When a neutral La-on-In antisite in LaRhIn [P31m] (27-atom cell, from the pure elements) is calculated with DFT (LDA) (remark: doubtful: it includes the strain energy of another functional's geometry), the defect formation energy is 0.07 eV.
We ran DFT-PBEsol on the (10-10) surface of Fe3Co2Pt [P-3m1] (7.0 Å film) and found that its magnetic moment per atom is 2.08 μB/atom.